Computed values

monoclinic ZrO2 [P21/c], (010) facet, 10.5 Å film by LDA (remark: doubtful: it includes the strain energy of another functional's geometry) -> surface energy 2.62 J/m2; vs observed: ZrO2 (monoclinic, P21/c): mean surface energy = 1.9 J/m² (surface enthalpy, derived from experimental data)
ordered AlSe0.5S0.5, 2D slab by SCAN -> electron affinity 3.91 eV
cesium iodide CsI3 [Pnma], (001) facet, 15.7 Å film by GGA-PBE -> electron affinity 4.11 eV
cadmium mercury sulfide Cd5HgS6 [Cm], neutral point defect v(Cd) (site 1 of 5), 24-atom cell by LDA (remark: doubtful) -> net spin moment of the cell 0.289 μB, largest spin moment on one atom 0.080 μB
lanthanum antimonide La2Sb [I4/mmm], (100) facet, 4.6 Å film by GGA-PBEsol -> calculated band gap 0.00 eV; vs observed: bulk La2Sb (I4/mmm): band gap = 0 eV (a metal, no gap)
ordered Hf0.5Ti0.5O2 [Pmma], point defect Pd(Ti), 1 in 4 by r²SCAN -> lattice constant a 3.914 Å, lattice constant b 3.908 Å, lattice constant c 9.977 Å, mean distance from the doped site to its 6 nearest neighbours 2.008 Å, change in volume per atom 0.570 %
MgZnSSe [P3m1], (11-20) surface, 16.1 Å film by HSE06@PBE -> ionization energy 6.66 eV
HfTiSe2Te2 [Pm], 2D slab, 1 layer by rev-vdW-DF2 (remark: doubtful) -> work function 5.11 eV
SiS2, (110)-oriented film, about 10 Å thick, with Se for the outermost S by GGA-PBE -> electron affinity 4.23 eV
GaAl5N3As3 [P3m1], neutral point defect v(N) (site 2 of 3), 48-atom cell by PBE+D4 -> density of states within about 0.4 eV of the Fermi level 0.148 states/eV per atom
Cd2Bi2O4BrCl [Pm] by PBE+D3(BJ) -> mean electron mass 0.59 m_e
titanium palladium silicide TiPdSi2 [P21/m], (010) facet, 5.3 Å film by PW91 (remark: doubtful: it includes the strain energy of another functional's geometry) -> surface energy 1.39 J/m2
BiSbSe3 [Cm], 2D slab, 1 layer by PBE+D3 (remark: doubtful) -> ionization energy 5.80 eV
zinc-blende BeSe, neutral point defect Se(i), 54-atom cell, Se-rich by r²SCAN (remark: doubtful: it includes the strain energy of another functional's geometry) -> defect formation energy 5.00 eV
Si2CGe [Cm], neutral point defect v(Ge) (site 3 of 3), 36-atom cell, from the pure elements by GGA-PBE (remark: doubtful: it includes the strain energy of another functional's geometry) -> defect formation energy 0.36 eV
calcium cadmium phosphide CaCd2P2 [P-3m1], (11-20) facet, 6.5 Å film by r²SCAN -> electron affinity 3.84 eV